Computed values

Crystal  Space group  Case  Theory  Result
ordered Sc$_{0.75}$In$_{0.25}$N  P2$_1$/m  +1.5% uniaxial strain along [100]  r2SCAN  maximum first-shell bond length around indium 2.374 angstrom; mean lateral strain ε$_{lat}$ -0.308 %
InAlS$_3$  P6$_3$/mmc  -  GW (G₀W₀@PBE)  calculated E$_{gap}$ 2.19 eV
antimony telluride (Sb$_2$Te$_3$)  -  isolated sheet  LDA  hole effective mass (harmonic mean over directions) 0.768 m_e
Mg$_4$PbSi  R3m  on the lattice of In4PbSi  PBEsol  mean nearest-neighbor separation 2.836 angstrom; d$_{avg}$ (Mg site to first-shell neighbours) 3.083 angstrom